RPBE gives Cu substituting for W at the coincidence interface of tetragonal WSi2(110) with Ti-terminated TiN(111) (one impurity atom per 0.71 nm², near-coincidence match of 4:9 surface cells, in-plane rotation 0.2°, misfit accommodated by straining TiN 1.2% and 0.4%) (remark: the same calculation in r2SCAN missed its lab check; an idealized interface, with no sites tried inside the TiN; the conductor would break within itself first) a change in Griffith work of interfacial separation per solute atom (Rice-Wang, negative if embrittling), solute on the WSi2 fracture surface of -0.73 eV.
PBEsol ΔSCF on r²SCAN+rVV10 geometries gives a surface Si atom (bonded to 3 Si, and to C of the adsorbate; 0.3 Å below the adsorbate-free surface's top heavy atom; one of 2 alike) beside intact adsorbed C2H4 on bare Si(100) p(2×2) surface with tilted dimers (surface coverage 0.85 nm⁻²) a Si 2p3/2 binding energy (referenced to the vacuum level of the adsorbate-free surface, calibrated to one measured line) of 104.15 eV and a Si 2p3/2 binding energy shift relative to the substrate peak of -0.20 eV.
r²SCAN+rVV10 predicts that the reaction Si-O + NH3 → Si-NH2 + H-O of one molecule with one Si-O bond in amorphous SiO2 of ordinary density, built by bond switching (at one 1.61 Å bond picked as typical, with the attacked Si bonded to 4 O, and the leaving O to 2 Si at an angle of 132° to the bond, in the product) (remark: the glass is a bond-switching model; the attacked bond doesn't fully break) has a distance between the attacked Si and the leaving O of 2.09 Å, a distance between the attacked Si and the N of the molecule of 1.69 Å, an interatomic distance between the reacting molecule's N and the migrating H of 3.36 Å and an interatomic distance between the departing O and the migrating H of 0.97 Å.
r²SCAN+rVV10 gives the reconstructed clean β-Ga2O3(010) surface after adsorption of 10.2 HF molecules per nm² (1.37 nm² supercell) (remark: a rebuilt layer, which a real surface needn't reach) a mean net atomic charge (Bader) before modification, surface O that gains 1 added H neighbors of -1.29 e, a final-state mean Bader charge of surface oxygen bonded to 1 added H of -1.29 e, a mean d(O–Ga) of intact back bonds, pre-modification, surface O receiving 1 added H of 1.889 Å and a mean O–Ga back-bond length after modification, intact back bonds of surface O bonded to 1 added H of 1.912 Å.
r2SCAN gives near-interface V_O for SiO2 on the polar c-plane faces of 4H-SiC (3.4 Å inside the amorphous SiO2 layer from interface 1, which it forms with the Si face ((0001)) of 4H-SiC, at a site with 2 bonds to Si) (remark: one site in one model; the same calculation in HSE06 missed its lab check) an effective Hubbard correlation energy U of the defect at charge +1 of -0.48 eV.
r2SCAN predicts that Na_i in amorphous W4N (geometry-optimized from the largest cavities, site average) (remark: a learned potential made the glass) has a net atomic charge of Na at its resting site from Bader analysis of 0.74 e, a V_Bader(Na) at the energy minimum of 6.0 Å^3, a magnetic moment of Na at rest of 0.0 Bohr magnetons and a relaxed NN distance around Na of 2.12 Å.
r2SCAN predicts that Ce-doped o-ZrO2 (Pca2₁) at 12.5% of the cation sites, with the dopants layered in successive adjacent cation planes perpendicular to b (mechanically free, Zr28Ce4O64 cell, homogeneous polarization reversal along the pathway through the tetragonal polymorph) (remark: the same calculation in r2SCAN+rVV10 missed its lab check; real films switch at far lower fields) has an intrinsic coercive field for forward switching, from the steepest slope of the energy path of 6.6 MV/cm and an intrinsic E_c from the steepest slope of the path (backward) of 6.7 MV/cm.
one-shot HSE06 on r²SCAN+rVV10 orbitals and geometries gives a wurtzite GaN (11-20) slab model (space group P63mc, 10 cation layers, no substrate) (adsorbate density 1 H2O/29 Å² on each face) (remark: this method missed its lab check; sensitive to the arrangement of H; the k-mesh can miss a band edge) an ionization energy from the bulk VBM averaged over both surfaces of 7.48 eV.